Simulation summary

Formula; Symmetry; Functional; Speed of sound (shear waves, polycrystal) [km s⁻¹]; θD^el [K]
InAl₅As₄P₂; P3m1; PBEsol; 3.183; 372.3
ordered Sr₀.₅Ca₀.₅O; I4₁/amd; vdW-DF-C09; 4.120; 547.7